DFT results

r2SCAN run on orthorhombic K2SnSb in Pbcm, wavelength: 633, thickness: 10 finished: least plasma energy over polarisations = 0.46 eV, ratio of the second-greatest to the greatest of the three principal plasma energies = 0.13, width of the clear window above the lowest plasmon = 0.00 eV, reflectance at 633 nm = 35 %, plasmonic quality −ε1/ε2 at 633 nm = 0.00, lightness L* = 68
an optimally tuned hybrid (PBE-based, with a spin-orbit correction) run on triclinic Sr3Ga3N5 in P-1 finished: calculated excess of the least direct gap over the band gap, by the optimally tuned hybrid = 0.00 eV
Eliashberg theory (on r²SCAN's linear response, with PBEsol's spin-orbit correction) run on monoclinic BaSr2Au2 in P2_1/m finished: Sommerfeld coefficient γ in r2SCAN, with any correction for spin-orbit coupling = 9.30 mJ/(mol K²), superconducting temperature by anisotropic Eliashberg theory in r2SCAN, with any correction for spin-orbit coupling = 0.0 K, electron-phonon coupling λ = 0.28, superconducting temperature by isotropic Eliashberg theory = 0.0 K, product of λ and the phonons' mean square energy in r2SCAN, with any correction for spin-orbit coupling = 19 meV², logarithmic mean energy of the phonons that couple in r2SCAN, with any correction for spin-orbit coupling = 6.8 meV
r2SCAN run on tetragonal TmRuPO in P4/nmm, (001)-oriented surface finished: surface energy = 1.26 J/m2
Meep, on r²SCAN run on hexagonal BaGdPd2P2 in P6_3/mmc finished: contrast of the mask's dense lines = 97.6 %, mask's difference in best focus between two pitches = 6.4 nm
r2SCAN run on orthorhombic YAlC in Cmcm finished: width of the hyperbolic range of photon energy = 0.00 eV, chroma C* = 1, lightness L* = 70, redness a* = 0.00, yellowness b* = 0.0, least plasma energy over polarisations = 2.23 eV
r2SCAN run on tetragonal Na2HgGeO4 in I-4 finished: hydrostatic piezoelectric coefficient = 0.0 pC/N, largest piezoelectric shear coefficient = 41.4 pC/N, largest coupling of a shear thickness vibration = 22.8 %
HSE06 run on rhombohedral copper chromium diselenide (CuCrSe2) in R3m finished: calculated band gap = 0.94 eV
r²SCAN with the gap of HSE06, with independent particles run on Sr2Ti2As2OF2 in I4/mmm finished: film's extinction coefficient k at 365 nm = 1.39, film's refractive index n at 365 nm = 2.89
r²SCAN+rVV10 run on cubic perovskite BaNbO3 in Pm-3m, (210)-oriented surface finished: work function = 2.18 eV
r2SCAN run on hexagonal TbHTe in P-6m2 finished: volume = 19.7 Å³/atom
r²SCAN, of the electrons alone, at long wavelengths run on CdIn3AsTe4 in P1 finished: birefringence = 0.033, refractive index = 3.015
r2SCAN run on PaN in Fm-3m finished: formation energy = -1.79 eV/atom
r²SCAN+rVV10 run on MgHgTe2 in P-4m2 finished: density = 5.86 g/cm³, energy above competing phases = 15 meV/atom, cohesive energy = 2.47 eV/atom
PBEsol run on trigonal Fe10Al6B in P-31m finished: mean spin polarisation of a current that phonons alone scatter = 81 %, largest spin polarisation along any direction of a current that phonons alone scatter = 84 %, size of the mean spin polarisation of a current that phonons alone scatter = 81 %, phonon-limited resistivity at 300 K along the best direction = 34.56 μΩ cm
Boltzmann equation in the hybrid HSE06 run on tetragonal Cu2MgSiTe4 in I-42m finished: share of the lattice thermal conductivity that is tunnelling between modes at 300 K by the Boltzmann equation in HSE06 = 1.40 %, ratio of the best direction's lattice thermal conductivity to the worst's at 300 K by the Boltzmann equation in HSE06 = 1.20, lattice thermal conductivity in its worst direction at 300 K by the Boltzmann equation in HSE06 = 4.82 W/(m K), mean width of the phonons, as a share of their frequency, in HSE06 at 300 K = 1.3 %, mean lattice thermal conductivity at 300 K by the Boltzmann equation in HSE06 = 5.46 W/(m K)